Computed values

Compound & Symmetry & Case & Method & Remark & Result \\
\hline
clean tungsten (110) surface & - & reaction [S]* + TaCl5 → Cl* + [S]TaCl4* at a full inhibitor layer of butanethiol (bound by BuSH → C4H9* + S* + ½ H2; 2.7 per nm²), in-plane cell area 1.48 nm² & r2SCAN+rVV10 & an unconfirmed saddle & net Bader charge of the reacting W atom at the TS 0.31 e; net Bader charge of the reacting S atom at the TS -1.03 e; net Bader charge of the reacting Ta atom at the TS 2.37 e; net Bader charge of the reacting Cl atom at the TS -0.62 e \\
free-standing HfO2 slab (parent phase: monoclinic P21/c, orientation: (001), cation layers: 6) & - & 1 H2O adsorbed on each surface per 26 Å² cell & r2SCAN on r2SCAN+rVV10 geometries & the same calculation in r2SCAN+rVV10 missed its lab check & γ_surf (mean of both faces, relative to the crystal and free H2O at 0 K) 0.5 J m-2; ΔE_ads per H2O vs. the bare slab (exothermic if negative) -2.125 eV \\
O⁻ + W(OH)⁺ ion-pair channel of gas-phase WO(OH) under electron impact & - & - & B2GP-PLYP-D3(BJ)//ωB97X-D3(BJ) & not checked against measurements & minimum energy thermochemically required for the reaction at 0 K 13.79 eV \\
amorphous oxide with a metal composition of In:Ga:Zn = 3:2:1 & - & O atom (bonded to 2 In, 1 Ga and 1 Zn at 1.88 to 2.27 Å), sample 2, generated by quenching, no defect introduced & HSE06 on r2SCAN geometries & such values missed their lab check; a learned potential made the glass & ¹⁷O quadrupolar coupling constant C_Q 4.76 MHz \\
gas-phase electron-impact dissociative ionization NbI4 + e⁻ → I⁺ + NbI3 + 2e⁻ & - & - & B2GP-PLYP-D3(BJ)//ωB97X-D3(BJ) & not checked against measurements; includes a large, rough spin-orbit shift & minimum energy thermochemically required for the reaction at 0 K 13.40 eV \\
β-Si3N4(0001) surface bearing 6.0 NH2 and 6.0 NH per nm², with adsorbed H2 & - & non-dissociative adsorption, θ = 0.67 nm⁻² & r2SCAN+rVV10 & - & surface preparation energy (distortion to the adsorption geometry) 0.00 eV; E_def(adsorbate) 0.00 eV; ΔE_int of the deformed adsorbate and slab -0.06 eV; nonlocal dispersion contribution to the adsorption energy -0.03 eV; change in zero-point vibrational energy on adsorption 0.04 eV; maximum adsorbate vibrational wavenumber (harmonic approximation) 4377 cm-1 \\
an O vacancy holding one H in amorphous In-Ga-Zn oxide (In:Ga:Zn = 4:1:1) & - & mean over sites & r2SCAN + transition-state theory & a learned potential made the glass; not checked against measurements; in r2SCAN it would probably ionise first at some sites & log₁₀ Γ (Γ in s⁻¹), minimum-barrier H hop between metal sites, charge +1, T = 100 °C -7.5; log₁₀ Γ (Γ in s⁻¹), minimum-barrier H hop between metal sites, charge +1, T = 250 °C -1.5; log₁₀ Γ (Γ in s⁻¹), minimum-barrier H hop between metal sites, charge +1, T = 400 °C 1.8 \\
gas-phase dissociative electron attachment e⁻ + AlMe2(OCH2CF3) → AlMe2⁻ + OCH2CF3 & - & - & r2SCAN-D4//ωB97X-D3(BJ) & not checked against measurements & minimum energy thermochemically required for the reaction at 0 K 4.20 eV \\
Ta & Im-3m & ledge along [001] on the (110)-oriented surface, stepped (310) face without reconstruction, monolayer steps, 4.6 Å terrace width, 11-coordinate Ta atom counting bonds up to 3.41 Å & PBEsol & - & displacement Δz from the ideal bulk site along the outward normal of the vicinal surface 0.02 Å; mean bond strain with respect to the bulk crystal -0.6 %; mean energy of the filled d states (E_F set to zero) -1.69 eV \\
gaseous Rh(NH2)(OAc)2⁻ & - & doublet, rearranged, anion of: bis(acetato)(amido)rhodium & ωB97X-D3(BJ) & - & zero-point energy 3.485 eV \\
gas-phase reaction Ta((CH3)3CN)(N(CH3)2)3 → Ta((CH3)3CN)(CH3NCH2)(N(CH3)2) + HN(CH3)2 & - & - & r2SCAN-D4//PBE0-D3(BJ) & the same calculation in ωB97M-V missed its lab check on main-group barriers; the saddle lies below the separated products & ΔH‡(298 K), single step 149.4 kJ mol⁻¹ \\
AlN(0001) with NH2 on three of every four top Al atoms and NH3 on the fourth, with adsorbed BCl3 & - & non-dissociative adsorption, θ = 1.00 nm⁻² & r2SCAN+rVV10 & not checked against measurements; the slab has an unscreened polarization field & E_ads (negative for stable adsorption) -0.92 eV \\
amorphous Ga2O3 & - & Ga atom (bonded to 5 O; 2.72 Å from the defect) at interstitial H (charge +1; as a hydroxyl; nearest metals Ga at 2.4 Å, Ga at 2.4 Å, Ga at 2.7 Å, Ga at 2.7 Å and Ga at 2.7 Å) & HSE06 on r2SCAN geometries & such values missed their lab check; a learned potential made the glass & ⁷¹Ga NMR quadrupolar coupling parameter C_Q 16.6 MHz \\
V3S & I-42m & cell and coordinates from the r²SCAN meta-GGA & PBEsol + Boltzmann transport with a constant relaxation time & the same calculation in r2SCAN missed its lab check on Hall coefficients for a constant mean free path & low-field ordinary Hall constant at 295 K for a field applied along the a direction (positive if hole-like) -0.717 ×10⁻¹⁰ m³/C; ordinary Hall coefficient R_0 in the low-field limit (T = 295 K, H ∥ c, negative for electrons) -10.1 ×10⁻¹⁰ m³/C; directionally averaged low-field Hall coefficient R_0 at T = 295 K -3.83 ×10⁻¹⁰ m³/C \\
reaction Mo(acac)* → Mo(CH3C(O)CHC(CH2)O)* + H* on Mo(321) & - & acac: acetylacetonate & harmonic transition-state theory on RPBE//rev-vdW-DF2 & - & log10 k_f(200 °C) in s⁻¹ 8.9; log10 k_f(300 °C) in s⁻¹ 9.5; log10 k_f(400 °C) in s⁻¹ 10.0; log10 of the reverse rate constant in s⁻¹ at 300 °C, per site at unit coverages 3.8 \\
solid PdCl2 & Pnnm & etch reaction PdCl2(s) + CO(g) → PdCl2(CO)(g) & rev-vdW-DF2//r2SCAN+rVV10 & only r2SCAN+rVV10 has a lab check's verdict & overall reaction energy, normalized per atom removed 0.88 eV \\